Within r2SCAN+rVV10, a single Re adatom on W(211) (remark: this method missed its lab check on barriers; the program warned about an electronic state; the slab's magnetism may be an artefact) is found to have an Ea for hopping along the fast-diffusion direction of 0.951 eV.
Within r2SCAN+rVV10, Pd/Co(0001) (single adatom) (remark: this method missed its lab check on barriers) is found to have an Ea for hopping along the fast-diffusion direction of 0.109 eV.
a single Cu adatom on Mo(110) with Ti in a quarter of its top layer was studied in r2SCAN+rVV10 (remark: not checked against measurements; the added element's arrangement is assumed), where its Ea for hopping along the fast-diffusion direction equals 0.413 eV.
a single W adatom on one layer of pseudomorphic Zn on Cu(100) was studied in r2SCAN+rVV10 (remark: not checked against measurements; the adatom is metastable, as it's lower once it enters or rearranges the surface; functionals disagree on its spin; the added element's arrangement is assumed), where its Ea for hopping along the fast-diffusion direction equals 0.556 eV and its exchange-mechanism migration barrier of the adatom at the surface equals 0.104 eV.
an isolated Ru atom on Rh(111) precovered with 1/4 monolayer of I was studied in r2SCAN+rVV10 (remark: not checked against measurements; the adatom is metastable, as it's lower once it enters or rearranges the surface; functionals disagree on its spin; the slab's magnetism may be an artefact; the added element's arrangement is assumed), where its Ea for hopping along the fast-diffusion direction equals 0.315 eV.
a single Mo adatom on the Ta(110) surface alloy with 25 at.% In in the outermost layer was studied in RPBE (remark: not checked against measurements; the added element's arrangement is assumed), where its Ea for hopping along the fast-diffusion direction equals 1.575 eV and its exchange-mechanism migration barrier of the adatom at the surface equals 0.807 eV.
a single Co adatom on Ru(0001) covered by one pseudomorphic W layer was studied in RPBE (remark: not checked against measurements; functionals disagree on its spin; the added element's arrangement is assumed), where its Ea for hopping along the fast-diffusion direction equals 0.195 eV.
a single Si adatom on bare tetragonal W2N(001), of the β-Mo2N type was studied in RPBE (remark: the same calculation in r2SCAN+rVV10 missed its lab check on barriers; the surface is metastable, as it has a lower form), where its Ea for hopping along the fast-diffusion direction equals 1.576 eV.